## BaMgBiH in No. 156
DFT (r2SCAN) results
V/N: 27 Å³/atom